DFT results

[DFT (PBE)] KLaTi2O6 in Amm2: maximum distance from K to its first-shell neighbors = 2.946 angstrom
[DFT (PBEsol)] RbKS3 in No. 36, +1.5% strain applied along the [001] axis: maximum distance from K to its first-shell neighbors = 3.676 angstrom, average Poisson strain = -0.343 %